Computed values

Crystal & Space group & Case & Theory & Mobility of electrons in the cell [cm²/(V s)] & Mobility of holes in the cell [cm²/(V s)] \\
\hline
As1 Ga2 Li1 Se2 & I-4m2, No. 119 & light: 520, lifetime: 1, gap: HSE06, bands: semilocal & AMSET (on r²SCAN's bands) & 461.3 & 52.9 \\
As25 Ga27 N2 & P1, No. 1 & - & AMSET (on r²SCAN's bands) & 6740.2 & 352.8 \\
Ag1 In1 Se4 Zn2 & I-42m, No. 121 & - & AMSET (on r²SCAN's bands) & 680.6 & 40.7 \\
ZnAl2Te4 & I-4 & light: 450, lifetime: 1, gap: HSE06, bands: semilocal & AMSET (on r²SCAN's bands) & 142.6 & 58.7 \\
Ac1 Bi2 Na3 Se6 & C2/m, No. 12 & light: 520, lifetime: 1, gap: HSE06, bands: semilocal & AMSET (on r²SCAN's bands) & 5.1 & 8.6 \\